With HSE06, we obtain for V_O near the a-HfO$_{2}$/a-In$_{2}$O$_{3}$ interface (0.6 Å into the amorphous In2O3 from interface 1, at a site bonded to 1 Hf + 2 In) (remark: one site in one model; this method missed its lab check) an isotropic In-115 hyperfine coupling of the atom with the most spin (charge state +1) of 2809.6 MHz.

Calculations on H interstitial in the interfacial region of Al$_{2}$O$_{3}$ on In-terminated (001) InP (6.1 Å into the InP from interface 2, the lower cation-terminated (001) face of InP against Al2O3, bonded to 1 P at charge +1, bonded to 1 In at charge -1) with HSE06 (remark: one site in one model; this method missed its lab check) yield an isotropic In-115 hyperfine coupling of the atom with the most spin (charge state 0) of 3833.4 MHz.